Computed values

At the TASK on r2SCAN geometries level, β-Ga2O3:Y (C2/m) with [Y] = 1.6×10²¹ cm⁻³ (4.17% of the Ga sites) (periodic array of neutral dopants, site beside 6 O, at the undoped r2SCAN lattice, site symmetry m, no spin-orbit coupling) (remark: not checked against measurements) shows an impurity potential seen by electrons 1.21 eV from E_C at a crystal momentum transfer of 0.67 Å⁻¹ (rms matrix element × V_cell) of 49 eV Å³. At the DFT (r2SCAN) level, sulfur-doped InAs (F-43m) with a dopant concentration of 6.6×10²⁰ atoms/cm³ (3.7% of the arsenic replaced) (periodic array of neutral dopants, at the undoped r2SCAN+rVV10 lattice, no spin-orbit coupling) (remark: not checked against measurements) shows an impurity potential seen by electrons 1.21 eV from E_C at a crystal momentum transfer of 0.60 Å⁻¹ (rms matrix element × V_cell) of 130 eV Å³. According to DFT (r2SCAN), β-Ga2O3:Se (C2/m) with [Se] = 1.6×10²¹ cm⁻³ (2.78% of the O sites) (periodic array of neutral dopants, site beside 3 Ga (1 of them tetrahedral), at the undoped r2SCAN lattice, no spin-orbit coupling) (remark: not checked against measurements) has an impurity potential seen by electrons 1.21 eV from E_C at a crystal momentum transfer of 0.67 Å⁻¹ (rms matrix element × V_cell) of 23 eV Å³. At the TASK on r2SCAN geometries level, 4H-SiC (P63mc) with Sn on 0.781% of the Si sites (3.8×10²⁰ cm⁻³) (periodic array of neutral dopants, site beside 4 C (hexagonal), at the undoped r2SCAN lattice, site symmetry 3m, no spin-orbit coupling) (remark: not checked against measurements; another form is close in energy, and other methods may prefer it) shows an impurity potential seen by electrons 0.00 eV from E_C at a crystal momentum transfer of 1.18 Å⁻¹ (rms matrix element × V_cell) of 8 eV Å³. According to HSE06 on r2SCAN geometries, Sn-doped GaN (P63mc, 6.25% of Ga sites substituted, 2.7×10²¹ cm⁻³) (periodic array of neutral dopants, at the undoped r2SCAN lattice, no spin-orbit coupling) (remark: not checked against measurements) has an impurity potential seen by electrons 1.21 eV from E_C at a crystal momentum transfer of 0.61 Å⁻¹ (rms matrix element × V_cell) of 140 eV Å³. According to HSE06 on r2SCAN geometries, InGaZnO4 (R3m) with Nb on 11.1% of the Zn sites (1.4×10²¹ cm⁻³) (crystal with Ga and Zn in separate layers, periodic array of neutral dopants, at the undoped r2SCAN lattice, no spin-orbit coupling) (remark: not checked against measurements; its carriers are neither clearly free nor bound) has an impurity potential seen by electrons 1.51 eV from E_C at a crystal momentum transfer of 0.73 Å⁻¹ (rms matrix element × V_cell) of 10 eV Å³. At the DFT (r2SCAN) level, 3C-SiC (F-43m) with N on 3.12% of the C sites (1.5×10²¹ cm⁻³) (periodic array of neutral dopants, at the undoped r2SCAN lattice, no spin-orbit coupling) (remark: not checked against measurements) shows an impurity potential seen by electrons 0.00 eV from E_C at a crystal momentum transfer of 1.44 Å⁻¹ (rms matrix element × V_cell) of 37 eV Å³. At the TASK on r2SCAN geometries level, Ge-substituted Si (Fd-3m, dopant site fraction 3.12%, dopant density 1.5×10²¹ cm⁻³) (periodic array of neutral dopants, at the undoped r2SCAN lattice, no spin-orbit coupling) (remark: not checked against measurements) shows an impurity potential seen by electrons 0.13 eV from E_C at a crystal momentum transfer of 1.15 Å⁻¹ (rms matrix element × V_cell) of 15 eV Å³.